NbMo₃B₅ [I4₁/amd]
functional: r²SCAN
shear modulus: 214 GPa
E-modulus: 525 GPa

Hg₆Cd₁₁SnSe₆S₁₂ [P1]
functional: r2SCAN+rVV10
shear modulus: 13 GPa
E-modulus: 35 GPa

HfMnHg [P4/nmm]
functional: r²SCAN
largest site-resolved magnetic moment: 3.56 Bohr magnetons
magnetization: 0.00 T
Fermi-level spin polarization magnitude: 0.00 %
min(E_non-FM) − EFM: -216.9 meV per magnetic atom

PbTa₇O₁₉ [C2]
functional: r²SCAN
density ρ: 8.67 g/cm^3
energy relative to competing phases: 25 meV atom⁻¹
cohesive energy: 7.07 eV per atom

MnCoPtSn [Pmmn]
functional: r²SCAN
largest site-resolved magnetic moment: 3.89 Bohr magnetons
magnetization: 1.06 T
Fermi-level spin polarization magnitude: 41 %
min(E_non-FM) − EFM: 23 meV per magnetic atom

CaTi₂O₅ [Pbam], titanium-site aluminum
functional: derived from HSE06, and from the study of a defect (r2SCAN, against HSE06's band edges)
depth of the dopant acceptor level from the nearest band edge: 1.30 eV

Cu₂MgGeSe₄ [I4̄2m]
functional: r2SCAN+rVV10
cell volume per atom: 22.3 A^3/atom

RbKMgSiTe₂Se₂ [Cmm2]
functional: r2SCAN+rVV10
magnetic moment: 0.00 μB per atom